Calculated properties

amorphous Sn$_{0.45}$Al$_{0.28}$In$_{0.27}$O$_{1.72}$ by r2SCAN+rVV10 (remark: a learned potential made the glass) => harmonic specific heat at 100 K 0.165 J g⁻¹ K⁻¹, harmonic specific heat at 150 K 0.252 J g⁻¹ K⁻¹, harmonic specific heat at 200 K 0.323 J g⁻¹ K⁻¹, harmonic specific heat at 250 K 0.377 J g⁻¹ K⁻¹, harmonic specific heat at 300 K 0.418 J g⁻¹ K⁻¹, harmonic specific heat at 400 K 0.470 J g⁻¹ K⁻¹
amorphous Fe$_{0.48}$Co$_{0.22}$Si$_{0.19}$B$_{0.11}$ by r2SCAN meta-GGA (remark: a learned potential made the glass) => density 7.067 g/cc, CN_avg 12.115, average nearest-neighbor bond length 2.485 Å, formation energy per atom -0.079 eV per atom